Q: What does optB88-vdW//r²SCAN+rVV10 give for the reaction HfCp(NMe2)3 → C11H22HfN3* + H* (by C-H scission; HfCp(NMe2)3 = (cyclopentadienyl)tris(dimethylamido)hafnium) at a full inhibitor layer of pivalic acid (bound by tBuCOOH → C5H9O2* + ½ H2; 3.8 per nm²), less one molecule per cell, on clean ruthenium (0001) surface (in-plane cell area 1.57 nm²) (remark: not checked against measurements; an unconfirmed saddle; the inhibitors move aside, over an unknown barrier)?
A: The ETS − E(separated reactants) is 0.31 eV, the activation barrier from the adsorbed state is 1.26 eV and the change in transition-state energy on inhibition, inhibited minus uninhibited, most favourable site on each surface is 2.48 eV.

Q: What does HSE06 ΔSCF on r²SCAN+rVV10 geometries give for a Hf atom (in C9H24HfN3O3; bonded to 3 N, and to 2 O of the surface) of the adsorbed product of the step O-Hf(NEtMe)3* + O3 → O-Hf(NEtMe)2(NMeCHMe-OOOH)* (earlier: Hf(NEtMe)4 binds at O-H and loses NEtMe as HNEtMe) on hydroxylated α-cristobalite SiO2(101) (single silanols, 4.9 OH/nm²) (at a coverage of 0.61/nm²) (remark: its lab check passed, but had no case like this; its calibration, in a metal, may not carry over; the product may have lower forms; less sure for a transition metal in a compound)?
A: The binding energy Eb of the hafnium 4f7/2 level with respect to the vacuum level of the surface without adsorbates (calibrated to one measured line) is 20.98 eV.

Q: What does HSE06 ΔSCF on r²SCAN+rVV10 geometries give for an F atom (in C4F5; bonded to C; F-C 1.36 Å) of reacted hexafluorobutadiene (split into C4F5 (on Si) and F (on Si)) on Si(100)(2×1) with 0.5 ML OH and 0.5 ML H paired on each dimer, with OH confined to one side of the row (at a coverage of 0.85/nm²) (remark: its lab check passed, but had no case like this; other products may be lower)?
A: The binding energy Eb of the fluorine 1s level with respect to the vacuum level of the surface without adsorbates (calibrated to one measured line) is 691.77 eV.

Q: What does binary-encounter-Bethe (BEB) theory on Hartree-Fock orbitals with an ωB97M-V threshold give for gaseous Me2CO (name: acetone) (remark: not checked against measurements)?
A: The total ionization cross section at an incident electron energy of 70 eV is 8.49 Å², the total ionization cross section at an incident electron energy of 100 eV is 8.50 Å², the total ionization cross section at an incident electron energy of 200 eV is 6.98 Å², the total ionization cross section at an incident electron energy of 500 eV is 4.20 Å² and the total ionization cross section at an incident electron energy of 1000 eV is 2.57 Å².